rev-vdW-DF2 with HSE06 band edges run on rhombohedral Sb2Te3 (space group R-3m, rhombohedral), Cd atom occupying a Sb lattice site (Cd_Sb), each chemical potential set to the energy per atom of the pure element (remark: an unsure finite-size correction; not checked against measurements) finished: defect formation energy E^f for a mid-gap Fermi level = -0.51 eV, defect charge state q (E_F at midgap) = -1 e
HISS run on diamond cubic Si, pair made of a substitutional Ga impurity and a substitutional Ga impurity (Ga_Si–Ga_Si), net magnetization 0 μB (q = 0), 1 μB (q = -1) (remark: this method missed its lab check) finished: E(0/-1) - E_VBM = 0.71 eV, E_CBM - E(0/-1) = 0.71 eV
DFT-PBEsol run on wz-GaN:Mg,Zr with 8.33% Mg and 8.33% Zr as percentages of all cation sites, ε = 0% (biaxial), (0001) film, Ga40Mg4Zr4N48 SQS supercell, collective wurtzite-to-wurtzite inversion via the layered-hexagonal geometry (remark: not checked against measurements) finished: ferroelectric switching barrier = 412.2 meV per formula unit, energy of the switched state relative to the initial state, with the dopant sites unchanged = 3.0 meV per formula unit, ferroelectric polarization P_s along c, half of the total reversal 2P_s = 125.7 μC cm⁻²
DFT (r2SCAN) run on Mo (space group Im-3m, cubic), cleavage through a sheet of Re on Mo sites in the (100) plane, rhenium sheet concentration 2.52/nm², equivalent to 1 in every 4 primitive planar cells, neutral supercell, split at an interlayer distance of 1.58 Å (remark: not checked against measurements; r2SCAN probably overstates the clean faces' magnetism) finished: ideal work of separation to form two relaxed surfaces = 6.85 J/m^2
HSE06-D3(BJ)//r2SCAN+rVV10 with a CCSD(T) cluster correction run on β-Si3N4(0001) slab capped with 6.0 OH/nm² and 6.0 NH/nm², etch step (*N)2(*NH)Si(OH) + HF(g) + NH3(g) → (*N)2(*NH)SiF + H2O(g) + NH3(g) (HF replacing OH, with NH3 as the proton's relay), simulation cell of 1.50 nm² (remark: not checked against measurements; a proton is already shared or passed in the adsorbed state; the surface is metastable, as it has a lower form) finished: coadsorption energy E_coads of both reactant molecules (negative = bound) = -1.24 eV
DFT (r2SCAN) run on amorphous Ga2O3, O atom (neighbours Ga at 1.83 Å (which has 4 O), Ga at 1.85 Å (4 O); 3.94 Å from the defect) at an O vacancy holding one H (charge -1; as H on metal; the missing O was bonded to 3 Ga; nearest metals Ga at 1.4 Å, Ga at 1.7 Å, Ga at 2.1 Å, Ga at 3.1 Å and Ga at 3.5 Å) (remark: such values missed their lab check; a learned potential made the glass; metals trap two of the electrons) finished: ¹⁷O QCC (C_Q) = 4.61 MHz, quadrupole asymmetry parameter η = 0.62
r2SCAN+rVV10 run on fluorinated rutile TiO2(110), with 5.2 terminal F and 5.2 bridging F per nm², band of the symmetric Ti-F stretch of F bonded to two Ti (mixed with the motion of the slab's own bonds; 6 modes per cell), in-plane cell area of 1.1 nm² (remark: one of several forms of this termination; less sure, as it couples to atoms that were held) finished: share of the assigned vibration in the band = 70 %
hybrid DFT (HSE06) run on N_i point defect near the interface of a-HfO2 on a-InGaZn4O7, 0.6 Å into the amorphous HfO2 from interface 2, bonded to 3 O at charge +5, bonded to 1 Hf + 1 In + 1 O + 1 Zn at charge -1 (remark: one site in one model; its depth differs with its charge) finished: net spin magnetic moment in charge state +2 = 1 μ_B, shortest bond length of the N atom, to O, charge state +2 = 1.325 Å, intrinsic atomic orbital charge, N atom, q = +2 = -0.02 e, largest Hirshfeld-projected spin on any one atom, an N atom, charge state +2 = 0.56 μ_B
HSE06-D3(BJ)//r2SCAN+rVV10 run on α-quartz SiO2(10-10) with 7.6 vicinal silanols per nm², reaction O-H* + InMe3 → O-InMe2* + CH4 (first ligand exchange), 1.31 nm² cell (remark: r2SCAN+rVV10 missed its lab check on barriers) finished: E_a from the adsorbed state = 0.48 eV, transition-state energy relative to the separated reactants = -0.33 eV, E_b,rev referenced to the adsorbed products = 1.90 eV, max(E_j − E_i) over all states i and later states j of the reaction path, including the desorbed state = 0.48 eV
HSE06 on r2SCAN+rVV10 geometries run on Ruddlesden-Popper Sr5Ti4O13 with 1 La_Sr + 1 Sc_Ti in a supercell of 2 formula units, lowest-energy configuration found, zero stress, space group P1 (remark: not checked against measurements) finished: calculated energy band gap = 3.41 eV
r2SCAN with HSE06 band edges run on ScAl7N8 (space group Cm), Ce on Sc's site, an ordered alloy, in the growth that favours it most, with chemical potentials relative to the elements of -0.63 eV for Ce and -1.59 eV for Sc (remark: the host itself is unstable; the chemical potentials are unsure; the defect may not keep this charge in a larger cell; not checked against measurements) finished: formation energy at the VBM for charge state -2 = 13.36 eV
binary-encounter-Bethe (BEB) theory on G0W0 levels//ωB97X-D3(BJ) run on gaseous BCl3(thf), name: trichloro(tetrahydrofuran)boron (remark: not checked against measurements) finished: electron ionization (EI) cross-section peak energy = 72 eV
DFT-PBEsol run on TiAl (space group P4/mmm), L10 structure, in shear on (110) along [1-10], other stresses relaxed (remark: the same calculation in r2SCAN missed its lab check) finished: ideal shear strength τ_max (first peak of true stress vs. strain) = 7.09 GPa
DFT (r2SCAN) run on BN (space group F-43m), Cr migration by the interstitial mechanism, path: the lowest for long-range travel, charge 0 (remark: not checked against measurements) finished: E_m = 4.24 eV, pressure derivative of the migration barrier, dE_m/dP = 2.7 Å^3, strain derivative of the migration barrier for biaxial strain in the (001) plane (tensile positive), minimum over orientations = -287 meV/%, highest slope of migration energy vs. tensile biaxial strain in the (001) plane among hop orientations = -9 meV/%, minimum strain derivative of the migration barrier over orientations, uniaxial stress along [110] (tensile strain positive) = -308 meV/%, (∂E_m/∂ε)_max over orientations, uniaxial stress along [110], tension positive = 299 meV/%
optB88-vdW//rev-vdW-DF2 run on the reaction Ir(MeCp)* → Ir* + (MeCp)* on Ir(100) (remark: the same calculation in rev-vdW-DF2 missed its lab check) finished: activation barrier relative to the adsorbed reactant = 1.47 eV
ωB97M-V//ωB97X-D3(BJ) run on gas-phase reaction Ir(acac)(COD) + CH3OH → IrH(CH3O)(acac)(COD), acac: acetylacetonate, cod: 1,5-cyclooctadiene (remark: this method missed its lab check on activation energies) finished: enthalpy of activation at 298 K (singlet pathway, from separated reactants) = 130.4 kJ mol⁻¹
ωB97X-D3(BJ) run on the gas-phase oxidative addition IrCl(CO)2 + HI → IrHClI(CO)2 finished: 298 K reaction entropy at 1 bar = -144.0 J/(mol K), ΔZPVE from reactants to products = 10.6 kJ mol⁻¹
B3LYP-D4/C-PCM run on first transition state in the aqueous oxidation of the Si-C bond of Si(OH)F2-CH2SiH3 (a cluster model of SiC or SiCO) by HO2⁻, 3 further explicit waters, etchant at 1 mol/L, multistep oxidation; at this point: Si-O forms finished: Si–C(leaving group) distance = 1.842 Å, magnitude of the unstable-mode frequency = 67 cm^-1, bond-forming Si–O distance = 2.565 Å, ∠(forming bond, bond to LG) = 80 °
hybrid DFT (HSE06) run on Ge dangling bond backed by two Si and one Ge near the interface of SiO2 on relaxed Si0.25Ge0.75(001), 0.9 Å into the Si0.25Ge0.75 from interface 1, total charge 0, reaction: Ge-H → bare Ge + H on a nearby anion (remark: one path at one site in one model; this method missed its lab check) finished: E_a (forward) = 2.11 eV, reverse barrier = 0.22 eV, E_FS − E_IS = 1.89 eV
HSE06 on r2SCAN geometries run on heavily doped GaP (F-43m) with 3.12% substitution of P by Se ([Se] = 7.7×10²⁰ cm⁻³), without spin-orbit coupling, periodic arrangement of neutral dopant atoms, undoped bulk r2SCAN cell dimensions (remark: this method missed its lab check; the sampled k-points may miss some valleys) finished: electron effective mass from the plasma frequency (undoped host in jellium, same n) = 0.418 m_0, unscreened ω_p of the jellium-compensated pristine host at equal electron concentration = 1.60 eV
DD-PBE0 on HSE06 geometries run on ordered Hf0.5Zr0.5O2 (space group Pc, monoclinic), pair made of a Sc atom occupying a Hf lattice site and a Sc atom occupying a Hf lattice site (Sc_Hf–Sc_Hf), polar orthorhombic phase, Hf and Zr in alternate (001) planes, charge -1, spin 1/2, about C1 symmetry, nucleus: O with 1 Hf at 2.02 Å, 1 Zr at 2.12 Å and 1 Sc at 2.16 Å, 2.68 Å from the atom with the most spin (remark: this charge is never the stable one; the sign means little, as η is near 1) finished: ¹⁷O nuclear quadrupole coupling e²Qq/h = 0.83 MHz
DFT (r2SCAN) run on In-Ga-Zn oxide (amorphous, 4:1:1 metal atomic ratio), O atom (bonded to 1 In, 1 Ga and 2 Zn; 2.89 Å from the defect) at an O vacancy with one H 3.2 Å away (charge -1; as H on metal; the missing O was bonded to 2 In, 1 Ga and 1 Zn; the metals nearest to the vacant site are Ga at 1.5 Å, In at 1.9 Å, In at 2.1 Å, Ga at 3.7 Å and In at 3.8 Å) (remark: such values missed their lab check; a learned potential made the glass; it may ionize in a larger cell; metals trap two of the electrons, and in HSE06 such forms are almost never as stable as charge +1; includes a lasting rearrangement of the glass) finished: ¹⁷O QCC (C_Q) = -2.62 MHz, quadrupole asymmetry parameter η = 0.85
hybrid DFT (HSE06) run on an O vacancy near the interface of HfO2 on In-terminated InP(001), 2.1 Å into the amorphous HfO2 from interface 1, the upper cation-terminated (001) face of InP against HfO2, at a site bonded to 3 Hf, Fermi level at the VBM of InP, against O2 molecules (remark: one site in one model; not checked against measurements) finished: ΔH_f (q = +1) = 3.28 eV
ωB97X-D3(BJ) run on the gas-phase protolysis WBr3I2 + HI → WBr2I3 + HBr finished: new W–I bond length in the first product = 2.58 Å, MBO(W–I) for the new bond in the first product = 1.22, Hirshfeld charge q(W) in the first product = 0.29 e, r_H–Br (new bond in product 2) = 1.42 Å, Mayer bond order of the second product's new hydrogen–bromine bond = 0.99
hybrid DFT (HSE06) run on vacancy on the Si site near the interface of SiO2 on the polar faces of 4H-polytype SiC, model 4, in 4H-SiC, 1.3 Å from C-face SiO2/4H-SiC(000-1) interface 2, site coordinated by 4 C (remark: one site in one model; this method missed its lab check) finished: A_iso(C-13) at the site of maximum spin density, q = -3 = 165.5 MHz
rev-vdW-DF2 run on Sc(MeCp)3 adsorbed on Al/Sc-terminated Al3Sc(111) precovered with 6.9 CH3 per nm², 2.03 nm² cell finished: q_Bader(ads) = -0.01 e, work function change upon adsorption, ΔΦ = -0.08 eV, highest unscaled harmonic adsorbate frequency ω_max = 3157 cm^-1
PBEsol ΔSCF on r2SCAN+rVV10 geometries run on In2O3(111) (bixbyite, clean surface), C atom (bonded to 2 H, C and S) of intact adsorbed EtSH, adsorption density 0.56 nm⁻² (remark: its lab check passed, but had no case like this; at best metastable, as a reacted form is lower) finished: C 1s core ionization energy (relative to the vacuum level of the surface with no adsorbate, calibrated using one experimental peak) = 291.19 eV
PBEsol on r2SCAN geometries run on TaC (space group Fm-3m, cubic), Ca diffusion by exchange with a vacancy, substitutional on the Ta site, paired with a Ta vacancy, chemical potentials limited by the elemental phases or spontaneous vacancy formation, competing compounds neglected (remark: the same calculation in r2SCAN missed its lab check; a saddle isn't fully relaxed; diffusion in real samples may be far faster) finished: activation energy for diffusion including vacancy formation in the tantalum-rich limit = 9.09 eV, activation energy for diffusion including vacancy formation in the carbon-rich limit = 8.66 eV
PBEsol (partly with r2SCAN force constants) + T-matrix and Boltzmann transport run on 3C-SiC, W atom occupying a Si lattice site (W_Si), charge state 0, 2 unpaired spins (remark: the same calculation in r2SCAN missed its lab check; leaves out scattering by the defect's spin or reorientation; from a small supercell, whose images affect the defect strongly; the force constants are rough; sensitive to a small gap between the defect's levels) finished: defect concentration for a 10% reduction in lattice thermal conductivity at room temperature = 2.4e+18 cm^-3, defect concentration for a 50% reduction in lattice thermal conductivity at room temperature = 4e+19 cm^-3
ωB97M-V//ωB97X-D3(BJ) run on reaction of HfCl2F2 with HF to form HfClF3 and HCl in the gas phase finished: Eckart-barrier tunneling enhancement factor at the highest saddle point at 100 °C = 1, Eckart-barrier tunneling enhancement factor at the highest saddle point at 200 °C = 1, Eckart-barrier tunneling enhancement factor at the highest saddle point at 300 °C = 1, Eckart-barrier tunneling enhancement factor at the highest saddle point at 400 °C = 1
r2SCAN molecular dynamics run on free sheet of graphene, one impact of a neutral 25 eV Kr atom, incident along the normal, aimed at a point 0.1 Å from the highest C atom, on a line that passes 0.10 Å from C at the top and 1.36 Å from C at the top, slab at 0 K (remark: not checked against measurements; one trajectory, not a mean) finished: number of unhealed bond breaks in the slab = 0.00
LAK on r2SCAN geometries run on In-Ga-Zn oxide (amorphous, 2:3:1 metal atomic ratio), O atom (bonded to 2 In and 1 Ga; 3.92 Å from the defect) at interstitial H (charge -1; as H on metal; nearest metals In at 1.7 Å, In at 3.0 Å, Ga at 3.1 Å, Ga at 3.3 Å and Ga at 3.6 Å) (remark: such values missed their lab check; a learned potential made the glass; usually not the lowest form at this charge) finished: ¹⁷O QCC (C_Q) = 4.56 MHz